First-principles data

Formula & Symmetry & Functional & Result \\
\hline
Ag2SnSe2 & C2/c & r2SCAN+rVV10 & Se 4p-band center vs. E$_F$ (occupied states) -3.16 eV \\
FeRh$_7$ & Fm$\bar{3}$m & r2SCAN & magnetic moment per atom 0.00 μB per atom \\
RbScF$_4$ & Cmcm & r2SCAN & hole effective mass along the a axis 3.8 m_e; hole effective mass along the b axis 25 m_e; m$_h$* along c 25 m_e \\
Ba$_2$Zr$_6$BBr$_{17}$ & I4/m & r2SCAN+rVV10 shifted to the HSE06 gap & n$_{⊥c}$ (λ = 589 nm) 2.57; refractive index for 589 nm light polarised parallel to the c-axis 2.66 \\
La$_4$Ga$_3$ & R$\bar{3}$m & r2SCAN & volume-specific absorption cross-section σ$_{abs}$/V of a small sphere in H₂O (400–700 nm) 16 μm²/μm³; volume-specific absorption cross-section σ$_{abs}$/V of a small sphere in H₂O (700–1350 nm) 4.7 μm²/μm³ \\
Ba$_3$FeSbO$_7$ & I4mm & r2SCAN+U shifted to the HSE06 gap & RI (long-wavelength limit) 2.03; high-frequency relative permittivity 4.12; refractive index n (λ = 589 nm) 2.09; static electronic birefringence 0.002; birefringence Δn at 589 nm 0.007; direct-transition absorption onset at α = 1 × 10⁴ cm⁻¹ 3.23 eV \\
Y$_2$CrSbO$_7$ & Imma & r2SCAN+U & B$_0$ 193 GPa \\
SrAgCrF$_6$ & P2$_1$/c & r2SCAN+U & depth of the opposite-spin VBM below the overall VBM 0.21 eV; energy of the other spin channel's band edge above the conduction band minimum 0.13 eV \\
Na$_2$LiNpO$_4$ & P2/m & r2SCAN & electron effective mass along [010] 2.9 m_e \\
CsHgScBr$_6$ & P312 & r2SCAN + SOC & VB spin splitting 19 meV; valence-band spin-splitting coefficient α 0.09 eV Å; conduction-band spin splitting Δ$_c$ 0.00 meV; conduction-band spin-splitting constant α 0.07 eV Å \\
Zr$_3$NiRhIrAl$_3$ & P$\bar{6}$ & r2SCAN & heat of formation -0.88 eV atom⁻¹ \\
VW$_8$ & I4/mmm & r2SCAN & real relative permittivity (n² − k²) at 633 nm -0.36; imaginary part of the dielectric function at 633 nm 27 \\